DFT-r2SCAN run on Rh8ScY3 (#160), neutral vacancy on the yttrium sublattice (VY), site 3a at 0 0 0.5, Y-rich finished: defect formation enthalpy ΔH_f = 2.71 eV
DFT-r2SCAN run on SrLa2WO7 (P21/c), neutral O vacancy, site 4e at 0.24 0.16 0.74, O-rich finished: defect formation enthalpy ΔH_f = 5.73 eV